Compound; System; Theory; Remark; Result
α-quartz SiO2(0001) with 9.7 geminal silanols per nm²; "reaction O-H* + Si2Cl6 → O-Si(SiCl3)Cl2* + HCl (first ligand exchange; SiCl3 = trichlorosilyl), 1.44 nm² cell"; RPBE//r²SCAN+rVV10; "r2SCAN+rVV10 missed its lab check on barriers; a higher saddle may lie on the way; the saddle covers only part of the step"; "barrier height referenced to the adsorbed state 1.49 eV; transition-state energy relative to the separated reactants 1.96 eV; barrier for the back reaction of the adsorbed products 1.15 eV; effective energy barrier including the desorption step (largest climb from any state to any later state) 1.96 eV"
Ge(111), with one Br on each top Ge atom; etch step (*Ge)3GeBr + H2O(g) → (*Ge)3Ge(OH) + HBr(g) (H2O replacing Br), 1.25 nm² cell; RPBE//r²SCAN+rVV10; r2SCAN+rVV10 missed its lab check on barriers; "E(TS) − E(adsorbed state) 1.79 eV; transition-state energy relative to the separated reactants 1.83 eV; E_TS − E_products(ads) 1.37 eV; overall activation barrier including product desorption (maximum energy increase from any state to a subsequent one) 1.83 eV"